Calculations on an N atom (in a molecule with no bond to the surface; bonded to 2 C and Si; accepting an H bond from O) of intact adsorbed SiH3(NiPr2) on a-SiO2 (4.1 OH/nm²) (areal coverage of 0.69 per square nanometer) with r2SCAN+rVV10 (remark: one small patch, and a learned potential made the glass; the surface is metastable, as it has a lower form; at best metastable, as a reacted form is lower) yield a shortest bond length N-C of 1.49 Å, a longest bond length N-C of 1.50 Å, a bond length N-Si of 1.76 Å, a hydrogen-bond length from H to its acceptor (accepted from O) of 1.70 Å and a height above the adsorbate-free surface's top heavy atom of 1.4 Å.

Calculations on an N atom (in C9H24HfN3; bonded to 2 C and Hf) of the adsorbed product of the step Hf(NEtMe)4 → Hf(NEtMe)3* + NEtMe* on clean TiN(100) surface (areal coverage of 0.86 per square nanometer) with r2SCAN+rVV10 (remark: the product may have lower forms) yield a shortest bond length N-C of 1.45 Å, a longest bond length N-C of 1.46 Å, a bond length N-Hf of 2.04 Å and a height above the adsorbate-free surface's top heavy atom of 3.3 Å.

Calculations on an N atom (bonded to 2 C and Si, and to Al of the surface) of intact adsorbed SiH(NMe2)3 on a-Al2O3 (7.2 OH/nm²) (areal coverage of 0.90 per square nanometer) with r2SCAN+rVV10 (remark: one small patch, and a learned potential made the glass; the surface is metastable, as it has a lower form) yield a shortest bond length N-C of 1.49 Å, a longest bond length N-C of 1.50 Å, a bond length N-Si of 1.82 Å, a bond length N-Al (to the surface) of 2.14 Å and a height above the adsorbate-free surface's top heavy atom of 0.2 Å.

Calculations on an N atom (bonded to 2 C and Hf; one of 4 alike) of gaseous tetrakis(diethylamido)hafnium (Hf(NEt2)4) (isolated molecular species) with r2SCAN+rVV10 yield a shortest bond length N-C of 1.45 Å, a longest bond length N-C of 1.46 Å and a bond length N-Hf of 2.05 Å.

Calculations on an N atom (in C6H18N3Ti; bonded to 2 C and Ti; one of 3 alike) of the adsorbed product of the step O-H* + Ti(NMe2)4 → O-Ti(NMe2)3* + HNMe2 on hydroxylated anatase TiO2(001), with 4.7 terminal OH per nm² (coverage 0.78 per nm²) with r2SCAN+rVV10 (remark: the real surface's full reconstruction is left out; the product may have lower forms) yield a shortest bond length N-C of 1.44 Å, a longest bond length N-C of 1.45 Å, a bond length N-Ti of 1.88 Å and a height above the adsorbate-free surface's top heavy atom of 2.5 Å.

With r2SCAN+rVV10, we obtain for an N atom (in C6H18N3Sn; bonded to 2 C and Sn) of reacted Sn(NMe2)4 (split into C6H18N3Sn (on Ru) and C2H6N (on Ru)) on uncovered (0001) face of ruthenium (areal coverage of 0.99 per square nanometer) (remark: other products may be lower) a shortest bond length N-C of 1.44 Å, a longest bond length N-C of 1.45 Å, a bond length N-Sn of 2.06 Å and a height above the adsorbate-free surface's top heavy atom of 4.3 Å.

With r2SCAN+rVV10, we obtain for an N atom (in C6H18HfN3; bonded to 2 C and Hf) of reacted Hf(NMe2)4 (split into C6H18HfN3 (on Hf and O) and C2H7N (with H from the slab, with no bond to the surface)) on hydroxylated (-111) surface of monoclinic HfO2 with 2.3 terminal and 2.3 bridging OH groups per nm² (areal coverage of 0.76 per square nanometer) (remark: other products may be lower) a shortest bond length N-C of 1.45 Å, a longest bond length N-C of 1.46 Å, a bond length N-Hf of 2.06 Å and a height above the adsorbate-free surface's top heavy atom of 2.9 Å.

With r2SCAN+rVV10, we obtain for an N atom (in C9H17N2O3Zr; bonded to 2 C and Zr, and to Zr of the surface; one of 2 alike) of the adsorbed product of the step O-Zr(C5H5)(NMe2)2* + O3 → O-Zr(NMe2)2(C5H5O3)* (earlier: ZrCp(NMe2)3 binds at O-H and loses NMe2 as HNMe2) on hydroxylated monoclinic ZrO2(-111) surface (4.5 bridging OH/nm²) (areal coverage of 0.75 per square nanometer) (remark: the product may have lower forms) a shortest bond length N-C of 1.46 Å, a longest bond length N-C of 1.47 Å, a bond length N-Zr of 2.23 Å, a bond length N-Zr (to the surface) of 2.42 Å and a height above the adsorbate-free surface's top heavy atom of 0.9 Å.

Calculations on an N atom (bonded to 2 C and Zr, and to Ru of the surface; one of 2 alike) of intact adsorbed ZrCp(NMe2)3 on clean RuAl(110) surface (areal coverage of 1.00 per square nanometer) with r2SCAN+rVV10 yield a shortest bond length N-C of 1.46 Å, a longest bond length N-C of 1.47 Å, a bond length N-Zr of 2.22 Å, a bond length N-Ru (to the surface) of 2.21 Å and a height above the adsorbate-free surface's top heavy atom of 2.4 Å.

With r2SCAN+rVV10, we obtain for an N atom (bonded to 2 C) of gaseous methyl isocyanide (CNMe) (isolated molecule) a shortest bond length N-C of 1.17 Å and a longest bond length N-C of 1.41 Å.